First-principles data

At the PBEsol (partly with r2SCAN force constants) + T-matrix and Boltzmann transport level, interstitial As in β-Si3N4 (space group P63/m) (charge +2, 1 unpaired electron, no free-carrier scattering, 1e20 defects/cm³, averaged over directions) (remark: the same calculation in r2SCAN missed its lab check on dopants that give free carriers; the defect's scattering is probably a little low; leaves out scattering by the defect's spin or reorientation; this method makes the pure crystal's conductivity far too high; rough, as an atom is too loosely held to be harmonic) shows an added thermal resistivity at 300 K of 4.0 m K/kW.